DFT results

Formula	Symmetry	System	Theory	Remark	Result
α-cristobalite SiO2(101) with 4.9 single silanols per nm²	-	etch step (*O)3Si(NH2) + HF(g) + H2O(g) → (*O)3SiF + H2O(g) + NH3(g) (HF replacing NH2, with H2O as the proton's relay), 1.63 nm² cell	HSE06-D3(BJ)//r²SCAN+rVV10 with a CCSD(T) cluster correction	not checked against measurements	energy change on co-adsorbing the two unreacted molecules (negative means bound) -1.18 eV; reaction energy ΔE_r (free reactants → free products) -0.61 eV; energy change on forming the adsorbed products from the separated reactants -1.78 eV; energy to remove the two co-adsorbed product molecules to the gas phase 1.17 eV
one Pt atom on free-standing monolayer 1T-PtS2 with one S vacancy in the upper face	-	-	r²SCAN+rVV10	this method missed its lab check	depth of the deepest binding site below the free-atom energy (positive if bound) 5.95 eV; transition-state energy relative to the isolated atom, for passage through the sheet -2.10 eV; energy at the most stable site relative to bulk Pt 0.16 eV; energy of the penetration transition state referenced to bulk Pt 4.01 eV; ΔE_min (ref. adatom on pristine sheet) -2.42 eV; energy at the through-sheet saddle point with respect to an adatom on the defect-free sheet 1.42 eV
amorphous oxide of In and Ga in the atomic ratio 1:2	-	Ga atom (bonded to 5 O; 3.54 Å from the defect) at an O vacancy holding two H (charge +2; as one H on metal and a hydroxyl; the missing O was bonded to 1 In and 2 Ga; nearest metals Ga at 1.8 Å, In at 2.1 Å, Ga at 2.2 Å, In at 3.3 Å and Ga at 3.6 Å)	r2SCAN	such values missed their lab check; a learned potential made the glass; the structure isn't a minimum in HSE06	⁷¹Ga quadrupolar coupling constant C_Q 14.3 MHz; asymmetry η_Q of the quadrupole coupling tensor 0.55
Si(111) with one H bonded to every outermost Si atom	-	etch step (*Si)SiF3 + HCl(g) → *SiH + SiClF3(g) (HCl breaking the last Si-Si back bond; once the site has reacted with 2 HF), surface unit cell of 1.15 nm²	RPBE//r²SCAN+rVV10	r2SCAN+rVV10 missed its lab check on barriers; a higher saddle may lie on the way; other bonds change too	intrinsic barrier from the adsorbed state 2.02 eV; transition-state energy vs. reactants at infinite separation 2.03 eV; reverse barrier height referenced to the adsorbed products 2.72 eV
gas-phase dissociative electron attachment e⁻ + AlCpH2 → AlCpH⁻ (rearranged) + H	-	-	ωB97M-V//ωB97X-D3(BJ)	not checked against measurements	thermodynamic energy threshold E_thr at 0 K 2.19 eV
uncovered (111) face of copper	-	Br atom (bonded to 3 Cu of the surface) of reacted BBr3 (split into BBr2 (on Cu) and Br (on Cu)), 1.14 nm⁻² coverage	r²SCAN on r²SCAN+rVV10 geometries	other products may be lower	ground-state Bader charge of Br -0.45 e; q_Bader(Br) with the core hole (hole charge included) 0.03 e; ΔN_Bader of the adsorbate (core-hole state minus ground state, overestimates charge transfer) 0.60
O_i in amorphous InGaZnO4 with a low mass density of 5.24 g/cm³	-	E_F = E_c, μ = ½E(O2), O_a–O_b peroxo species when q = 0, r(O_a–In) = 2.15, 2.43 Å, r(O_b–In) = 2.15, 2.23 Å	HSE06 (relaxed in HSE06)	a learned potential made the glass; not checked against measurements, and a related check on crystals missed; one site in one model; includes a lasting rearrangement of the glass	energy of formation for charge state -1 0.15 eV; energy of formation for charge state -2 -1.45 eV
orthorhombic zirconium dioxide (ZrO2)	#29	interstitial magnesium atom (Mg_i)	HSE06	the carriers may be the host's own; a lower state may be missing; a further charge may be stable; this method missed its lab check	highest stable defect charge state 2 e; lowest stable charge state q 0.00 e
the reaction CHC* → C2* + H* on Hf/N-terminated HfN(100)	-	-	harmonic transition-state theory on RPBE//rev-vdW-DF2	the program warned about an electronic state	log10 of the forward rate coefficient in s⁻¹ at 200 °C -2.3; log10 of the forward rate coefficient in s⁻¹ at 300 °C 0.4; log10 of the forward rate coefficient in s⁻¹ at 400 °C 2.3; lg(k_rev/s⁻¹) at 300 °C, site-normalised, unit coverages 1.8
CH3CHCHC(ads) → CH2CHCHC(ads) + H(ads) on IrAl(110) with mixed Al/Ir termination	-	-	harmonic transition-state theory on optB88-vdW//rev-vdW-DF2	the same calculation in rev-vdW-DF2 missed its lab check on barriers	log10 of the forward rate coefficient in s⁻¹ at 200 °C 8.0; log10 of the forward rate coefficient in s⁻¹ at 300 °C 9.0; log10 of the forward rate coefficient in s⁻¹ at 400 °C 9.7; lg(k_rev/s⁻¹) at 300 °C, site-normalised, unit coverages 5.7
(112) slab of tetragonal MoSi2 with one As atom substituted at the Mo site 1.1 Å below its Si-terminated surface	-	As displaced from the lattice site after relaxation	r²SCAN+rVV10 on rescaled rev-vdW-DF2 geometries	the same calculation in rev-vdW-DF2 missed its lab check on pure metals; metastable, as the impurity lies lower away from the site	E_form(As_Mo) with respect to AsH3(g) − 3/2 H2(g) and solid Mo 1.91 eV; energy of segregation from the corresponding site 5.0 Å deep to this site (negative if favorable) -2.98 eV
tetragonal Al3Os2	#139	exactly stoichiometric	r²SCAN + transition-state theory with r²SCAN vibrations	this method missed its lab check on diffusion in compounds; uses lower magnetic states in which it wasn't relaxed; a lower path may exist	E_a of Al net-transport diffusivity (not tracer) at 300 °C, ∥ c 4.74 eV; base-10 logarithm of the net-transport diffusion coefficient of aluminum along [001], as distinct from its tracer value, in cm²/s at 100 °C -64.1; base-10 logarithm of the net-transport diffusion coefficient of aluminum along [001], as distinct from its tracer value, in cm²/s at 300 °C -41.8; base-10 logarithm of the net-transport diffusion coefficient of aluminum along [001], as distinct from its tracer value, in cm²/s at 400 °C -35.6; pre-exponential factor of the net-transport (non-tracer) diffusion coefficient of Al along the c axis 0.7 cm²/s; ΔV* for Al diffusion ∥ c (net transport, not tracer) 1.11 atomic volumes